Simulation summary

anatase TiO2 in I41/amd, Sn on Ti's site, with the pure elements as reservoirs | r²SCAN with HSE06 band edges (remark: not checked against measurements) | defect formation enthalpy with the Fermi energy at midgap 4.96 eV | q minimizing the formation energy E_f(q) at E_F = E_g/2 above the VBM 0.00 e
YAG (Y3Al5O12) in Ia-3d, Er on Y's site, with the pure elements as reservoirs | r²SCAN with HSE06 band edges (remark: the guest's 4f shell is frozen; not checked against measurements) | defect formation enthalpy with the Fermi energy at midgap 0.10 eV | q minimizing the formation energy E_f(q) at E_F = E_g/2 above the VBM 0.00 e
zinc-blende GeSi in F-43m, Cu_Si, each chemical potential set to the energy per atom of the pure element | r²SCAN with HSE06 band edges (remark: not checked against measurements) | defect formation enthalpy with the Fermi energy at midgap 1.55 eV | q minimizing the formation energy E_f(q) at E_F = E_g/2 above the VBM -1 e
Al3YN4 in Cm, Sb_Y, chemically ordered alloy, elemental reservoirs (Δμ_i = 0 for all species) | r²SCAN with HSE06 band edges (remark: not checked against measurements) | defect formation enthalpy with the Fermi energy at midgap 3.43 eV | q minimizing the formation energy E_f(q) at E_F = E_g/2 above the VBM 2 e